Computed values

With DFT-r2SCAN, we obtain for CaZn<sub>2</sub>GaAl in I-4m2, tetragonal a density of states within about 0.2 eV of the Fermi level of 0.323 states/eV per atom.
With DFT-HSE06, we obtain for the Ca<sub>3</sub>Zn<sub>2</sub>As<sub>4</sub>(010) surface in C2/m, monoclinic (4.1 Å thick film) a calculated smallest direct gap of 1.249 eV.
With DFT-r2SCAN, we obtain for the Fe<sub>2</sub>Pt<sub>2</sub>Ni<sub>3</sub>(101) surface in I4/mmm, tetragonal (7.8 Å thick film) a net magnetic moment of 1.30 μB per atom.
With SCAN+rVV10, we obtain for Zn<sub>Mg</sub> (site 3 of 5) in Mg<sub>15</sub>Sc in P-6m2, hexagonal (1/45 substitution) a density of states within about 0.4 eV of the Fermi level of 0.468 states/eV per atom.
With B3LYP, we obtain for CaCu3SiGe3O12 in R-3 a net magnetic moment of 0.15 μB per atom.
Calculations on the HfTi<sub>3</sub>C<sub>2</sub>N<sub>2</sub>(11-20) surface in R3m, rhombohedral (7.7 Å thick film) with DFT-r2SCAN yield a mean distance to the nearest neighbour of 2.066 Å, a distance between the film's outermost nuclei of 6.374 Å and a shortest distance between two atoms of 1.962 Å.
Calculations on the V<sub>2</sub>WSi<sub>6</sub>(001) surface in C222, orthorhombic (19.1 Å thick film) with DFT-HSE06 yield a calculated band gap of 0.00 eV.
Calculations on the IrCo<sub>2</sub>Pt(100) surface in P4/nmm, tetragonal (5.6 Å thick film) with DFT-PBEsol yield a surface energy of 2.76 J/m².